Computed values

Task: estimate the RPBE//rev-vdW-DF2 result for MoO₂(HCl)(NH)Cl on Mo/N-terminated β-Mo₂N(001) (remark: the same calculation in rev-vdW-DF2 missed its lab check; some starts fell apart, so it may be short-lived).
Answer: energy of formation from Mo(s), HCl(g), NH₃(g), H₂O(g) and H₂(g) -2.98 eV

Task: estimate the r2SCAN+rVV10//rev-vdW-DF2 result for ring-closed C(C(C)(CH))CCC(CH₃)(O)CHCH adsorbed on ruthenium (10-11) (remark: the same calculation in rev-vdW-DF2 missed its lab check).
Answer: formation energy E_f with respect to gaseous CH₄, H₂O and H₂ 10.60 eV

Q: What does rev-vdW-DF2 give for CH₃CH₂C* on the Si-terminated hexagonal MoSi₂(10-11) surface (remark: this method missed its lab check)?
A: The formation energy with CH₄(g) and H₂(g) as reference states is 2.17 eV.

Q: What does r2SCAN+rVV10//rev-vdW-DF2 give for Ni(PF₃)₂* on Al/Ni-terminated NiAl(110) (remark: the same calculation in rev-vdW-DF2 missed its lab check)?
A: The ΔE_form (ref. Ni(s), HF(g), PH₃(g), H₂(g)) is -5.05 eV.